Computed values

Compound	Space group	Case	Method	Remark	²⁷Al CQ [MHz]	net spin within the atom's Voronoi cell [electrons]
alpha-alumina	R-3c, No. 167	germanium on the aluminum site neighboring silicon on the aluminum site, charge -1, spin 1/2, about C3 symmetry, nucleus: Al with 6 O at 1.84 to 2.01 Å, 4.47 Å from the atom with the most spin, mean of 3 alike	PBEsol on HSE06 geometries	this charge is never the stable one	2.39	0.003
wurtzite AlN	P63mc	C on N's site next to C on N's site, charge +1, spin 1/2, about Cs symmetry, nucleus: Al with 3 N at 1.89 Å and 2 C at 1.94 to 2.30 Å, 1.94 Å from the atom with the most spin	DD-PBE0 on HSE06 geometries	this charge is never the stable one	3.26	0.007